Calculated properties

Compound	Symmetry	Method	CBM effective mass [mₑ]
Cu3In2AlO6	C2/m	optB88-vdW	0.45